According to PBEsol on HSE06 geometries, Mn on the Si site in zinc-blende SiGe (F-43m, No. 216) (an ordered alloy, charge -1, spin 2, about Cs symmetry, nucleus: Si with 4 Ge at 2.36 to 2.41 Å, 3.99 Å from the atom with the most spin, mean of 2 alike) (remark: may be spin-contaminated) has a Voronoi spin population of the atom of 0.020 electrons. According to DD-PBE0 on HSE06 geometries, the La-Si pair ($\mathrm{La_{Zr}}$–$\mathrm{Si_{Hf}}$) in HZO (HfZrO$_{4}$) (Pc, No. 7) (polar orthorhombic phase, Hf and Zr in alternate (001) planes, charge 0, spin 1/2, about C1 symmetry, nucleus: La with 8 O at 2.31 to 2.72 Å, part of the defect, 4.41 Å from the atom with the most spin) (remark: a lower, rearranged state exists) has a Voronoi spin population of the atom of 0.000 electrons. According to PBEsol on HSE06 geometries, the N-N pair ($\mathrm{N_{O}}$–$\mathrm{N_{O}}$) in hexagonal lanthana (P-3m1, No. 164) (charge +2, spin 1, on the O site with 6 La at a mean 2.73 Å and the O site with 4 La at a mean 2.39 Å, about Cs symmetry, nucleus: La with 5 O at 2.28 to 2.66 Å and 2 N at 2.47 to 3.04 Å, 3.04 Å from the atom with the most spin, mean of 2 alike) has a Voronoi spin population of the atom of 0.062 electrons. According to PBEsol on HSE06 geometries, the Sn-W pair ($\mathrm{Sn_{Hf}}$–$\mathrm{W_{Hf}}$) in m-hafnia (charge 0, spin 1, about C1 symmetry, nucleus: Hf with 7 O at 2.04 to 2.25 Å, 3.41 Å from the atom with the most spin) has a Voronoi spin population of the atom of 0.007 electrons. According to PBEsol on HSE06 geometries, the Te-Zn pair ($\mathrm{Te_{Si}}$–$\mathrm{Zn_{Si}}$) in silicon-I (charge +1, spin 1/2, about Cs symmetry, nucleus: Si with 4 Si at 2.36 to 2.37 Å, 3.8 Å from the atom with the most spin, mean of 2 alike) (remark: probably depends on the cell's size) has a Voronoi spin population of the atom of 0.022 electrons. According to HSE, N on the O site in zircon-type ZrSiO$_{4}$ (charge +2, spin 1/2, about C1 symmetry, nucleus: Si with 4 O at 1.60 to 1.78 Å, 2.58 Å from the atom with the most spin) (remark: a lower, rearranged state exists) has a Voronoi spin population of the atom of 0.011 electrons, a s-projected spin magnetization within the atom's PAW sphere of 0.003 electrons, a net p-electron spin within the atom's projector augmented-wave sphere of 0.008 electrons and a N$_{d}$↑ − N$_{d}$↓ in the atom's PAW sphere of 0.003 electrons. At the r²SCAN on HSE06 geometries level, the Hf-vacancy pair ($\mathrm{Hf_{Al}}$–$\mathrm{V_{Al}}$) in wurtzite aluminum nitride (charge 0, spin 1, about Cs symmetry, nucleus: Al with 4 N at 1.87 to 1.89 Å, 1.87 Å from the atom with the most spin, mean of 2 alike, the lower in isotropic coupling's size of 2 such) shows a Voronoi spin population of the atom of -0.002 electrons. At the r²SCAN on HSE06 geometries level, the Mg-Ti pair ($\mathrm{Mg_{In}}$–$\mathrm{Ti_{In}}$) in bixbyite indium(III) oxide (Ia-3, No. 206) (charge +1, spin 1/2, on the In site with 6 O at a mean 2.18 Å and the In site with 6 O at a mean 2.19 Å, about C1 symmetry, nucleus: Ti with 6 O at 1.93 to 2.06 Å, part of the defect, 1.93 Å from the atom with the most spin) (remark: a lower, rearranged state exists) shows a Voronoi spin population of the atom of -0.048 electrons.